First-principles data

[ωB97X-D3(BJ)] gaseous La(NH2)⁻, doublet, anion of: amidolanthanum: La Hirshfeld charge = -0.61 e, net charge on the amido ligand from Hirshfeld population analysis = -0.38 e, integrated spin density on the La atom (Hirshfeld partitioning) = 0.98, Hirshfeld spin on NH2 = 0.02
[ωB97X-D3(BJ)] gaseous LaS⁺, singlet, cation of: lanthanum monosulfide: La Hirshfeld charge = 1.36 e, S Hirshfeld charge = -0.36 e
[ωB97X-D3(BJ)] gaseous LaMe⁻, doublet, anion of: methyllanthanum: La Hirshfeld charge = -0.55 e, methyl ligand charge (Hirshfeld) = -0.45 e, integrated spin density on the La atom (Hirshfeld partitioning) = 0.97, Hirshfeld spin population of the methyl group = 0.03
[ωB97X-D3(BJ)] gaseous LaBr3⁻, doublet, anion of: lanthanum tribromide: La Hirshfeld charge = 0.24 e, q_Hirshfeld per Br atom = -0.41 e, integrated spin density on the La atom (Hirshfeld partitioning) = 0.94, Hirshfeld spin population per Br atom = 0.02
[ωB97X-D3(BJ)] gaseous LaCl2(OiPr)⁺, doublet, cation of: dichloro(isopropoxo)lanthanum: La Hirshfeld charge = 1.12 e, q_Hirshfeld per Cl atom = -0.24 e, Hirshfeld charge of the isopropoxy group = 0.36 e, integrated spin density on the La atom (Hirshfeld partitioning) = 0.01, Hirshfeld spin population per Cl atom = 0.01, integrated Hirshfeld spin density on the isopropoxy group = 0.97
[ωB97X-D3(BJ)] gaseous LaH(vinyl)2⁻, doublet, anion of: hydridodivinyllanthanum: La Hirshfeld charge = 0.12 e, Hirshfeld net atomic charge of the lone H substituent at the central La = -0.30 e, Hirshfeld charge on each vinyl ligand = -0.41 e, integrated spin density on the La atom (Hirshfeld partitioning) = 0.93, Hirshfeld spin density on the terminal H of the central La atom = 0.01, Hirshfeld spin population on each vinyl ligand = 0.03